Computed values

a-Ga-Zn-O (cation ratio Ga:Zn = 2:1), Ga atom (neighbours O at 1.82, 1.87 and 1.89 Å; H at 1.57 Å; nearest metal Ga at 2.85 Å; 1.57 Å from the defect) at an O vacancy holding one H (charge +1; as H on metal; the missing O was bonded to 2 Ga and 1 Zn; nearest metals Ga at 1.8 Å, Zn at 2.0 Å, Ga at 2.5 Å, Zn at 3.1 Å and Ga at 3.3 Å) / HSE06 ΔSCF on r²SCAN geometries (remark: not checked against measurements; a learned potential made the glass; without the cell's charged background, about 0.2 eV higher per unit of positive charge) / ΔBE(Ga 2p) relative to the Ga mean in the defect-free film: -0.07 eV
unsupported w-AlN(11-20) film (P6_3mc, 10 cation layers), HCl uptake: 1 per 27 Å² per face / LDA on r²SCAN+rVV10 geometries (remark: not checked against measurements; sensitive to the arrangement of H) / magnitude of the vacuum-level step across the film: 0.00 eV
aqueous equilibrium [Cu(NH3)2]⁺ + NH3 + H2O ⇌ [Cu(NH3)3(H2O)]⁺ / ωB97M-V/SMD//B3LYP-D4 with 12 explicit outer waters (remark: this method missed its lab check; the method's mean absolute error on like measurements is 1.8 log units) / log10 K_assoc at T = 25 °C: 2.1 / Δ_rG° at 25 °C: -11.8 kJ/mol
slab model of the tetragonal Hf0.5Zr0.5O2 (110) surface (P42/nmc, free-standing, 8 cation layers), indexed using lattice parameters 3.6, 3.6 and 5.2 Å, alternating planes of hafnium and zirconium, uptake of 2 H2O per 26 Å² cell on each face / LDA on r²SCAN+rVV10 geometries (remark: not checked against measurements; it may have no barrier to the lower form; sensitive to the arrangement of H; only metastable) / magnitude of the vacuum-level step across the film: 0.00 eV